Computed values

Q: What does r²SCAN+rVV10 give for CsRbAuSb (space group P21/m)?
A: The Sb 5s PDOS per atom integrated over occupied states is 1.7, the centre of gravity of the occupied Sb 5s states with respect to the top of the valence band is -8.48 eV, the Sb 5p PDOS per atom integrated over occupied states is 4.4 and the centre of gravity of the occupied Sb 5p states with respect to the top of the valence band is -1.42 eV.

Q: What does r²SCAN+U give for delafossite palladium cobalt oxide?
A: The Co 3d PDOS per atom integrated over occupied states is 7.2, the barycentre of the filled part of the Co 3d band referenced to the Fermi energy is -3.45 eV, the Pd 4d PDOS per atom integrated over occupied states is 8.9, the barycentre of the filled part of the Pd 4d band referenced to the Fermi energy is -2.77 eV, the O 2p PDOS per atom integrated over occupied states is 4.9 and the barycentre of the filled part of the O 2p band referenced to the Fermi energy is -5.48 eV.